When Ca₂VOsO₆ (space group P2₁/c, #14) is calculated with r2SCAN, the total magnetic moment per atom is 0.10 μB per atom.
When Fe₂Co₃Au₃ (space group Pmmm, #47) (at 16 GPa) is calculated with PBEsol, the total magnetic moment per atom is 1.34 μB per atom.
We ran r2SCAN on rutile vanadium(IV) oxide (space group P4₂/mnm, #136) and found that its total magnetic moment per atom is 0.33 μB per atom.
We ran r2SCAN on Co₃Ni₄Sn₄ (space group P3m1, #156) and found that its total magnetic moment per atom is 0.39 μB per atom.